{"formula": "ordered Hf0.5Zr0.5S2", "sg": "P2/m", "xc": "PET-MAD-S 1.6+D3(BJ) (machine-learned potential)", "highest zone-centre vibration of the computed cell [cm⁻¹]": 343.0, "energy of mixing from HfS2 and ZrS2 in the R-3m structure [meV/atom]": -1.001}
{"formula": "potassium arsenide (K3As)", "sg": "P6_3/mmc", "case": "fixed K3P cell", "xc": "GLLB-SC", "calculated band gap [eV]": 2.2}
{"formula": "Al3CdRu2", "sg": "Cmmm", "xc": "DFT (r2SCAN)", "density of states within about 0.2 eV of the Fermi level [states/eV per atom]": 0.314, "Drude plasma energy (mean over directions) [eV]": 4.448, "resistivity times mean free path, ρλ (mean over directions) [10⁻¹⁶ Ω m²]": 15.58}
{"formula": "Lu2OSeF2", "sg": "R-3m", "case": "+2% (11-20) biaxial strain, out-of-plane dimension fixed", "xc": "HSE12+SOC", "calculated band gap [eV]": 3.7}
{"formula": "Ag2MgGeS4", "sg": "I-4", "xc": "PBEsol+D3(BJ)", "hole mass (harmonic mean over directions) [m_e]": 0.559}
{"formula": "BaSrZn2SiGa", "sg": "P3m1", "case": "on the lattice of BaSrZn2SiSn", "xc": "DFT-PBEsol", "density of states within about 0.2 eV of the Fermi level [states/eV per atom]": 0.692, "resistivity times mean free path, ρλ (mean over directions) [10⁻¹⁶ Ω m²]": 21.84, "resistivity times mean free path, ρλ (in the basal plane) [10⁻¹⁶ Ω m²]": 18.27}
{"formula": "KNaHgTe2", "sg": "I-4m2", "xc": "DFT-PBEsol", "shear modulus (Hill average) [GPa]": 5.83, "Young's modulus (Hill average) [GPa]": 15.94, "elastic constant C11 [GPa]": 39.59, "elastic constant C12 [GPa]": 9.77, "elastic constant C13 [GPa]": 11.89, "elastic constant C33 [GPa]": 33.46}
{"formula": "Zn3S2Se", "sg": "I-4m2", "case": "-1.5% (100) biaxial strain, out-of-plane dimension fixed", "xc": "DFT (r2SCAN)", "calculated smallest direct gap [eV]": 2.417}
{"formula": "InCoMn2", "sg": "F-43m", "xc": "DFT-PBEsol", "remark": "not the ground state", "volume [Å³/atom]": 14}
{"formula": "ZGP (ZnGeP2)", "sg": "P-4m2", "experimental value": "ZnGeP2 (I-42d): hole mobility 20 cm²/(V s) (1e+11 carriers per cm³, 298 K), hole mobility 20 cm²/(V s) (1e+13 carriers per cm³, p-type); ZnGeP2 (chalcopyrite, I-42d): hole mobility 20 cm²/(V s)", "xc": "PBEsol on HSE06 bands with spin–orbit coupling", "remark": "doubtful", "hole mobility at 300 K (in the basal plane) [cm²/(V s)]": 345.9, "hole mobility at 300 K (along c) [cm²/(V s)]": 372.3, "hole mobility at 300 K (in the strained plane, on average) [cm²/(V s)]": 345.9, "hole mobility at 300 K (normal to the strained plane) [cm²/(V s)]": 372.3}
{"formula": "LaInSi2", "sg": "P-3m1", "case": "-3% biaxial strain in the (11-20) plane", "xc": "DFT-PBEsol", "calculated band gap [eV]": 0.0}
{"formula": "PbGeSi6", "sg": "Cm", "xc": "DFT (LDA)", "remark": "without LO-TO splitting", "top optical phonon [cm-1]": 480}
{"formula": "CuPtCaSr", "sg": "F-43m", "case": "fixed SrCaPtAu cell", "xc": "DFT (LDA)", "density of states within about 0.2 eV of the Fermi level [states/eV per atom]": 0.533, "mean Fermi velocity [10⁵ m/s]": 5.911}
{"formula": "Pb3Se4", "sg": "Pbam", "xc": "DFT (r2SCAN)", "remark": "without LO-TO splitting", "top optical phonon [cm-1]": 162}
{"formula": "BaGe2Sn3", "sg": "P6/mmm", "xc": "DFT-PBEsol", "resistivity times mean free path, ρλ (in the basal plane) [10⁻¹⁶ Ω m²]": 17.36, "resistivity times mean free path, ρλ (along c) [10⁻¹⁶ Ω m²]": 11.11, "Poisson's ratio (Hill average)": 0.383, "longitudinal speed of sound in a polycrystal [km/s]": 3.133, "transverse speed of sound in a polycrystal [km/s]": 1.365, "elastic Debye temperature [K]": 152.0}
{"formula": "YPdGa2Al4", "sg": "P4/mmm", "xc": "DFT-PBEsol", "volume [Å³/atom]": 18}
{"formula": "PtRhTi2Si2", "sg": "P-6m2", "case": "fixed Ti2RhPtGa2 cell", "xc": "DFT-PBEsol", "lowest optical phonon at the zone centre (negative if imaginary) [cm⁻¹]": 109.5}
{"formula": "SnNi2O4", "sg": "Fd-3m", "xc": "mBEEF", "remark": "not the ground state", "mean electron mass [m_e]": 0.33}
{"formula": "pyrite-type PtSb2", "sg": "Pa-3", "experimental value": "band gap 0.11 eV (single crystal, thermal gap, resistivity)", "xc": "mBEEF", "calculated band gap [eV]": 0.0}
{"formula": "Heusler SnCo2Mn", "case": "+3% (001) biaxial strain, out-of-plane dimension fixed", "xc": "hybrid DFT (HSE06)", "calculated band gap [eV]": 0.0}
{"formula": "SnInBaH", "sg": "P3m1", "xc": "DFT-PBEsol", "remark": "without LO-TO splitting", "top optical phonon [cm-1]": 1023}
{"formula": "B3 magnesium selenide", "case": "at a pressure of 1.5 GPa", "experimental value": "MgSe (cubic) at ambient pressure: density 4.2 g/cm³", "xc": "DFT (r2SCAN)", "lattice constant a [Å]": 5.883, "density [g/cm³]": 3.369, "mean distance to the nearest neighbour [Å]": 2.548, "shortest distance from Mg to its first shell of neighbours [Å]": 2.548, "longest distance from Mg to its first shell of neighbours [Å]": 2.548, "change in volume [%]": -2.771}
{"formula": "ZnMgPtSb", "sg": "F-43m", "xc": "DFT (LDA)", "energy of formation [eV/atom]": -0.2}
{"formula": "PtTeO4", "sg": "I-4", "xc": "DFT-PBEsol", "remark": "without LO-TO splitting", "top optical phonon [cm-1]": 559}